Task: estimate the MACE-MPA-0 (machine-learned potential) result for ordered Li$_{2}$MgSi$_{0.5}$Sn$_{0.5}$ (Cmm2, No. 35).
Answer: minimum optical phonon frequency ω$_{min}$ at the Γ point (imaginary modes negative) 57.41 cm⁻¹

Task: estimate the DFT (PBEsol) result for MgW (Cmmm) (+0.75% biaxial strain in the (001) plane).
Answer: minimum optical phonon frequency ω$_{min}$ at the Γ point (imaginary modes negative) 109.2 cm⁻¹

Task: estimate the DFT (PBEsol) result for In4P2AsSb (P-4m2).
Answer: minimum optical phonon frequency ω$_{min}$ at the Γ point (imaginary modes negative) 37.93 cm⁻¹

Task: estimate the DFT (PBE) result for a sheet of zirconium disulfide (+1.5% uniaxial strain along a shortest lattice vector).
Answer: minimum optical phonon frequency ω$_{min}$ at the Γ point (imaginary modes negative) 140.0 cm⁻¹

Q: What does Tersoff (force field) give for GeSi3 (P-4m2) (-4.5% biaxial strain in the (001) plane, other dimensions held)?
A: The minimum optical phonon frequency ω$_{min}$ at the Γ point (imaginary modes negative) is 209.6 cm⁻¹.

Q: What does DFT-LDA give for cubic KPbCl$_{3}$?
A: The minimum optical phonon frequency ω$_{min}$ at the Γ point (imaginary modes negative) is -78.82 cm⁻¹.

Q: What does BLYP+D3(BJ) give for wurtzite ZnO (P63mc)?
A: The minimum optical phonon frequency ω$_{min}$ at the Γ point (imaginary modes negative) is 108.4 cm⁻¹.

Q: What does PET-OMat-S (machine-learned potential) give for TiBiAl$_{2}$O$_{6}$ (R3, No. 146)?
A: The minimum optical phonon frequency ω$_{min}$ at the Γ point (imaginary modes negative) is 123.9 cm⁻¹.

Task: estimate the DFT (PBE) result for otavite (CdCO3) (R-3c) (-2.4% biaxial strain in the (10-10) plane).
Answer: minimum optical phonon frequency ω$_{min}$ at the Γ point (imaginary modes negative) 85.80 cm⁻¹, direction-averaged optical dielectric constant 3.337 and isotropically averaged refractive index n(λ → ∞) 1.827
Experiment gives unstrained CdCO3 (calcite type, R-3c) a refractive index of 1.828 (at 589 nm, in the basal plane).

Task: estimate the MACE-MPA-0 (machine-learned potential) result for TaSbO$_{5}$ (Pm, No. 6) (remark: doubtful).
Answer: minimum optical phonon frequency ω$_{min}$ at the Γ point (imaginary modes negative) 26.58 cm⁻¹

Q: What does PET-MAD-S 1.6 (machine-learned potential) give for MgAl3B8 (Pmmm) (+2.4% biaxial strain in the (001) plane)?
A: The minimum optical phonon frequency ω$_{min}$ at the Γ point (imaginary modes negative) is 203.1 cm⁻¹.

Task: estimate the DFT (r2SCAN) result for α-NiS (P63/mmc) (+2.4% biaxial strain in the (0001) plane, other dimensions held).
Answer: minimum optical phonon frequency ω$_{min}$ at the Γ point (imaginary modes negative) 81.20 cm⁻¹

Q: What does MACE-MPA-0 (machine-learned potential) give for K$_{6}$CO (P$\bar{6}$m2, No. 187)?
A: The minimum optical phonon frequency ω$_{min}$ at the Γ point (imaginary modes negative) is -154.7 cm⁻¹.

Q: What does DFT (PBEsol) give for Pt2Mo-type VNi$_{2}$ (-2% uniaxial strain along [100])?
A: The minimum optical phonon frequency ω$_{min}$ at the Γ point (imaginary modes negative) is 187.9 cm⁻¹.

Task: estimate the SevenNet-l3i5 (machine-learned potential) result for Pb3SnTi2O9 (P4mm).
Answer: minimum optical phonon frequency ω$_{min}$ at the Γ point (imaginary modes negative) 15.85 cm⁻¹

Task: estimate the MACE-MPA-0 (machine-learned potential) result for ZrMoN2 (P-6m2).
Answer: minimum optical phonon frequency ω$_{min}$ at the Γ point (imaginary modes negative) -77.12 cm⁻¹

Q: What does PET-OMat-S (machine-learned potential) give for Pb4S2SeTe (Cmmm)?
A: The minimum optical phonon frequency ω$_{min}$ at the Γ point (imaginary modes negative) is -65.91 cm⁻¹.

Task: estimate the DFT (PBE) result for rubidium iodide (P6$_{3}$/mmc, No. 194) (at 1 GPa, started as wurtzite).
Answer: minimum optical phonon frequency ω$_{min}$ at the Γ point (imaginary modes negative) 21.56 cm⁻¹ and direction-averaged optical dielectric constant 2.415
Measurements on RbI (NaCl type, Fm-3m) at ambient pressure find an electronic permittivity of 2.63.

Q: What does DFT (PBEsol) give for ordered SrZr$_{0.5}$Ti$_{0.5}$O$_{3}$ (I4/m, No. 87)?
A: The minimum optical phonon frequency ω$_{min}$ at the Γ point (imaginary modes negative) is -31.82 cm⁻¹, the direction-averaged optical dielectric constant is 5.384, the isotropically averaged refractive index n(λ → ∞) is 2.320 and the optical birefringence (extraordinary minus ordinary) is 0.019.

Q: What does Tersoff (force field) give for ordered Si$_{0.5}$Ge$_{0.5}$ (P3m1, No. 156) (-1.5% uniaxial strain along [1-100])?
A: The minimum optical phonon frequency ω$_{min}$ at the Γ point (imaginary modes negative) is 81.48 cm⁻¹.

Q: What does PET-OMat-S (machine-learned potential) give for Ba$_{2}$VNiO$_{6}$ (P4/mmm, No. 123)?
A: The minimum optical phonon frequency ω$_{min}$ at the Γ point (imaginary modes negative) is -390.5 cm⁻¹.

Task: estimate the DFT (PBEsol) result for ScInO$_{3}$ (Cm, No. 8).
Answer: minimum optical phonon frequency ω$_{min}$ at the Γ point (imaginary modes negative) 65.45 cm⁻¹, direction-averaged optical dielectric constant 4.762 and isotropically averaged refractive index n(λ → ∞) 2.182

Task: estimate the DFT (PBE) result for Ba$_{2}$ZrSnO$_{6}$ (P4/mmm, No. 123).
Answer: minimum optical phonon frequency ω$_{min}$ at the Γ point (imaginary modes negative) 82.47 cm⁻¹

Task: estimate the PET-OMAD-S (machine-learned potential) result for Pt$_{3}$PdSi$_{4}$ (Pm, No. 6).
Answer: minimum optical phonon frequency ω$_{min}$ at the Γ point (imaginary modes negative) 33.93 cm⁻¹